hexagonal Mg1 N2 Si1 in P6̄m2 by rev-vdW-DF2 → atomic volume 13.3 Å³/atom
rhombohedral Ag1 Au2 Sn4 in R3̄m, under 3 GPa by GGA-PBEsol → atomic volume 22.7 Å³/atom